Simulation summary

Task: estimate the GFN1-xTB (tight binding) result for a sheet of NbS2 (niobium disulfide) (in the MoS2 lattice) (remark: doubtful).
Answer: D(E) averaged from about 0.4 eV below to about 0.4 eV above EF 0.993 states/eV per atom

Task: estimate the PW91 result for WTi2VO8 (space group No. 12) (biaxially strained by -0.5% in the (010) plane).
Answer: D(E) averaged from about 0.4 eV below to about 0.4 eV above EF 0.500 states/eV per atom, degree of spin polarisation around EF 44.78 % and maximum spin magnetic moment on a single atom 1.745 Bohr magnetons

Task: estimate the PBE result for RuCoNi2Si8 (space group No. 160) (pressure: 6 GPa).
Answer: D(E) averaged from about 0.4 eV below to about 0.4 eV above EF 0.274 states/eV per atom

Q: What does r2SCAN give for Mn3Co6Ga2Sb (space group No. 164)?
A: The D(E) averaged from about 0.4 eV below to about 0.4 eV above EF is 0.516 states/eV per atom and the maximum spin magnetic moment on a single atom is 3.351 Bohr magnetons.

Task: estimate the PBEsol result for Fe4TeSeO12 (space group No. 65).
Answer: D(E) averaged from about 0.4 eV below to about 0.4 eV above EF 0.491 states/eV per atom, degree of spin polarisation around EF -48.63 % and maximum spin magnetic moment on a single atom 1.128 Bohr magnetons

Q: What does rev-vdW-DF2 give for Ga4GeTe7 (space group P-3m1)?
A: The D(E) averaged from about 0.4 eV below to about 0.4 eV above EF is 0.464 states/eV per atom.

Q: What does PBEsol give for SnSi4C (space group No. 8) (remark: doubtful)?
A: The D(E) averaged from about 0.4 eV below to about 0.4 eV above EF is 0.125 states/eV per atom.

Task: estimate the PBE result for HfNb2N3 (space group C2/m) (on the lattice of TaNb2N3).
Answer: D(E) averaged from about 0.4 eV below to about 0.4 eV above EF 0.324 states/eV per atom

Q: What does PBEsol give for VSi5C6 (space group No. 115) (pressure: 5 GPa)?
A: The D(E) averaged from about 0.4 eV below to about 0.4 eV above EF is 0.189 states/eV per atom.

Task: estimate the BLYP result for Ti3MoSi8 (space group No. 38).
Answer: D(E) averaged from about 0.4 eV below to about 0.4 eV above EF 0.469 states/eV per atom

Q: What does r2SCAN give for Mn3Ni6InGa2 (space group No. 164)?
A: The D(E) averaged from about 0.4 eV below to about 0.4 eV above EF is 0.565 states/eV per atom, the degree of spin polarisation around EF is -38.02 % and the maximum spin magnetic moment on a single atom is 3.727 Bohr magnetons.

Q: What does PBEsol give for B2 ScCd (space group Pm-3m) (remark: doubtful)?
A: The D(E) averaged from about 0.4 eV below to about 0.4 eV above EF is 0.953 states/eV per atom.

Q: What does PBE give for GaMn (space group No. 221) (remark: not the ground state; doubtful)?
A: The D(E) averaged from about 0.4 eV below to about 0.4 eV above EF is 1.478 states/eV per atom.

Task: estimate the vdW-DF-cx result for Cd2TeSe (space group P4mm) (remark: doubtful).
Answer: D(E) averaged from about 0.4 eV below to about 0.4 eV above EF 0.296 states/eV per atom

Task: estimate the PBE result for tetragonal Tl-2201 (biaxially strained by -1.5% in the (100) plane) (remark: doubtful).
Answer: D(E) averaged from about 0.4 eV below to about 0.4 eV above EF 0.128 states/eV per atom

Q: What does r²SCAN+rVV10 give for MgRuO3 (space group No. 15)?
A: The D(E) averaged from about 0.4 eV below to about 0.4 eV above EF is 0.306 states/eV per atom, the degree of spin polarisation around EF is -95.82 % and the maximum spin magnetic moment on a single atom is 1.766 Bohr magnetons.

Task: estimate the rev-vdW-DF2 result for ordered ZrSe0.75Te1.25 (space group No. 6) (in the Mo4Se3Te5 lattice) (remark: doubtful).
Answer: D(E) averaged from about 0.4 eV below to about 0.4 eV above EF 0.841 states/eV per atom

Task: estimate the rSCAN result for Nb2Ti6Si7Ge (space group No. 47).
Answer: D(E) averaged from about 0.4 eV below to about 0.4 eV above EF 0.554 states/eV per atom

Q: What does RPBE give for Ru11Pt (space group No. 25)?
A: The D(E) averaged from about 0.4 eV below to about 0.4 eV above EF is 0.933 states/eV per atom.

Q: What does PBE give for HfFe6Ga6 (space group No. 71)?
A: The D(E) averaged from about 0.4 eV below to about 0.4 eV above EF is 0.576 states/eV per atom, the degree of spin polarisation around EF is -28.50 % and the maximum spin magnetic moment on a single atom is 1.781 Bohr magnetons.

Task: estimate the r2SCAN result for Nb3S4 (space group No. 176).
Answer: D(E) averaged from about 0.4 eV below to about 0.4 eV above EF 0.433 states/eV per atom, Hill shear modulus 54.64 GPa, E_VRH 137.1 GPa, C11 140.3 GPa, C12 44.14 GPa and C13 75.54 GPa

Q: What does PBE give for Hf3Nb2WN6 (space group Cmmm) (at 10 GPa)?
A: The D(E) averaged from about 0.4 eV below to about 0.4 eV above EF is 0.412 states/eV per atom.

Q: What does PBE+D3(BJ) give for PtSTe (space group No. 8) (ordering with Pm symmetry, 50% of pairs unlike)?
A: The D(E) averaged from about 0.4 eV below to about 0.4 eV above EF is 0.267 states/eV per atom and the total energy with respect to the P21/m-ordered phase is -20.16 meV per atom.

Q: What does PBE give for ordered Ta0.5Nb0.5W (space group No. 6)?
A: The D(E) averaged from about 0.4 eV below to about 0.4 eV above EF is 0.714 states/eV per atom and the total energy with respect to the P2/m-ordered phase is -1.878 meV per atom.

Q: What does PBE give for Co2CrFe3O8 (space group No. 166) (biaxially strained by -0.75% in the (0001) plane)?
A: The D(E) averaged from about 0.4 eV below to about 0.4 eV above EF is 0.720 states/eV per atom, the degree of spin polarisation around EF is -5.70 %, the maximum spin magnetic moment on a single atom is 3.455 Bohr magnetons, the strain energy Es is 1.001 meV per atom and the mean in-plane stress (negative in compression) is -1.938 GPa.

Task: estimate the r2SCAN result for TaMo3S6Se2 (space group No. 6) (remark: doubtful).
Answer: D(E) averaged from about 0.4 eV below to about 0.4 eV above EF 0.238 states/eV per atom

Q: What does PBE give for TiVO4 (space group No. 26)?
A: The D(E) averaged from about 0.4 eV below to about 0.4 eV above EF is 0.225 states/eV per atom, the degree of spin polarisation around EF is 71.26 % and the maximum spin magnetic moment on a single atom is 0.970 Bohr magnetons.

Q: What does WC give for Be3C2Ge (space group No. 194)?
A: The D(E) averaged from about 0.4 eV below to about 0.4 eV above EF is 0.180 states/eV per atom.

Q: What does GFN1-xTB (tight binding) give for ordered Ta0.25Nb0.75Se2 (space group No. 10) (+1.5% axial strain in the [100] direction)?
A: The D(E) averaged from about 0.4 eV below to about 0.4 eV above EF is 1.231 states/eV per atom, the strain energy Es is 1.180 meV per atom and the stress along the uniaxial loading direction (positive for tension) is 1.509 GPa.

Q: What does TPSS give for IrRu (space group No. 123)?
A: The D(E) averaged from about 0.4 eV below to about 0.4 eV above EF is 0.892 states/eV per atom.

Task: estimate the PBE result for MgCr6Al2GaAs3 (space group No. 187) (biaxially strained by -1% in the (0001) plane).
Answer: D(E) averaged from about 0.4 eV below to about 0.4 eV above EF 0.694 states/eV per atom, strain energy Es 3.366 meV per atom and mean in-plane stress (negative in compression) -3.786 GPa

Q: What does PBEsol give for Au2CuInSn4 (space group No. 31) (pressure: 1.5 GPa)?
A: The D(E) averaged from about 0.4 eV below to about 0.4 eV above EF is 0.387 states/eV per atom.